Computed values

Compound	Symmetry	Case	Functional	Calculated band gap [eV]
monoclinic AlGa$_{2}$B$_{2}$As$_{5}$	Cm	(010) facet, slab thickness = 5.6 Å	TM	0.25
intermetallic Pt$_{4}$Ni$_{5}$	-	slab cut parallel to the (100) plane, t$_{film}$ ≈ 8 Å, surface ∥ parent {110}_cubic, outermost Ni → Co	HSEsol	0.00
Y4Co2NiGa	Pmm2	-	DFT-HSE06	0.00
trigonal Sn$_{4}$Pb$_{2}$S$_{3}$Se$_{3}$	P$\bar{3}$m1	(10$\bar{1}$0) facet, slab thickness = 3.6 Å	DFT-HSE06	1.15
tetragonal hafnium iron germanide HfFe$_{4}$Ge$_{6}$	I$\bar{4}$2m	(001) facet, slab thickness = 13.0 Å	DFT-HSE06	0.64
monoclinic intermetallic Sr$_{4}$Ir$_{2}$CoPt	Pm	-	DFT-r2SCAN	0.00
Ga4Al2AsSb5	C2	-	DFT-HSE06	1.14
monoclinic zirconium titanium ruthenium nitride Zr$_{2}$Ti$_{3}$RuN$_{6}$	C2/m	(010) facet, slab thickness = 9.2 Å	DFT-r2SCAN	0.00